Simulation summary

Mo3Zn2N (P4132), (210) surface by r²SCAN -> surface energy 2.32 J/m2
Pt7Au (Fm-3m), (110) surface by r²SCAN -> surface energy 1.73 J/m2